First-principles data

* bcc tantalum, (311) surface, 6.4 Å thick film: HSE12s (remark: doubtful: it includes the strain energy of another functional's geometry) γ_surf 3.0 J m⁻² [measured: Ta (Im-3m): mean surface energy 2.5 J/m² (solid at melting point)]
* ScPdNiGa [F-43m], titanium substituting for scandium (Ti_Sc), 1 in every 8 substituted: r²SCAN lattice constant a 6.163 Å, mean dopant–neighbour distance over the 8 closest atoms 2.576 Å, relative change in volume per atom -0.808 %
* Ta3Al [Pm-3n], zirconium substituting for tantalum (Zr_Ta), 1 in every 24 substituted: r²SCAN lattice constant a 5.193 Å, mean dopant–neighbour distance over the 14 closest atoms 3.063 Å, relative change in volume per atom 0.817 %
* Ti4N3 [I4/mmm], carbon substituting for nitrogen (C_N) (site 2 of 2), 16.7% C substitution: MS-B86bl mean density of states in a window of roughly ±0.4 eV centred on EF 0.538 states/eV per atom
* HfNi4Au [F-43m], neutral Ni vacancy, 24-atom cell: HSE mean density of states in a window of roughly ±0.4 eV centred on EF 0.459 states/eV per atom
* FeMnAl2 [P4/mmm], neutral aluminum antisite on the manganese site (Al_Mn), 32 atoms per supercell: PBEsol+DMFT maximum dynamically screened moment of a d shell in the paramagnetic state 3.059 μB, largest instantaneous d-electron local moment 3.294 μB
* Zr5Fe2Pd [I4/mcm], nickel substituting for iron (Ni_Fe), 1 in every 8 substituted: GGA-PBEsol mean density of states in a window of roughly ±0.4 eV centred on EF 1.016 states/eV per atom
* RuIr3S8 [R-3]: HSE (remark: doubtful: it includes the strain energy of another functional's geometry) formation energy -0.5 eV atom⁻¹
* SrAg4 [I4/mmm], (100) surface, 6.4 Å thick film: r²SCAN+SOC γ_surf 0.8 J m⁻²
* CuO [P42/mmc]: TM mean density of states in a window of roughly ±0.4 eV centred on EF 0.567 states/eV per atom
* Pt5S5Se4Te [P3m1], neutral platinum antisite on the selenium site (Pt_Se) (site 3 of 4), 45 atoms per supercell: r²SCAN+D3(BJ) average outward displacement of the defect's nearest neighbors -0.143 Å, greatest distance moved by any host atom 0.257 Å
* keithconnite (Pd20Te7), silver substituting for palladium (Ag_Pd) (site 3 of 4), 1 in every 20 substituted: r²SCAN+rVV10 substitution energy E_sub 0.4 eV